Calculated properties

Calculations on a F dopant on an O site in wurtzite BeO with HSE06 yield a minimum F–Be interatomic distance in charge state +1 of 1.80 Å, an off-center displacement of F (charge state +1) of 0.01 Å, a minimum F–Be interatomic distance in charge state -1 of 1.49 Å and an off-center displacement of F (charge state -1) of 0.80 Å.